formula & space group & case & functional & remark & result \\
\hline
monoclinic ZrO2 & - & (Nb_{Zr} + Sc_{Zr}) complex, charge +1, spin 1/2, about C1 symmetry, nucleus: Nb with 7 O at 1.87 to 2.32 Å, part of the defect, 4.27 Å from the atom with the most spin & DD-PBE0 on HSE06 geometries & transition-metal guests' couplings missed their lab check; a lower, rearranged state exists & ⁹³Nb isotropic hyperfine coupling constant 0.06 MHz; dipolar ⁹³Nb hyperfine coupling T (A∥ = A_iso + 2T) -0.14 MHz \\
monoclinic HfO2 & #14 & (Nb_{Hf} + O_{i}) complex, charge 0, spin 1/2, about C1 symmetry, nucleus: Nb with 7 O at 1.93 to 2.33 Å, part of the defect, 3.66 Å from the atom with the most spin & HSE06 & transition-metal guests' couplings missed their lab check; this charge is never the stable one & ⁹³Nb isotropic hyperfine coupling constant 0.13 MHz; dipolar ⁹³Nb hyperfine coupling T (A∥ = A_iso + 2T) 0.35 MHz \\
zinc blende SiGe & - & Nb_{Si} defect, an ordered alloy, charge 0, spin 1/2, about D2d symmetry, nucleus: Nb with 4 Ge at 2.54 Å, part of the defect and with the most spin & HSE06 & transition-metal guests' couplings missed their lab check; much of the isotropic part may be the PAW potential's error; the PAW potential put a test molecule's isotropic part far off; the orbital term is left out, and may be large & ⁹³Nb isotropic hyperfine coupling constant -47.4 MHz \\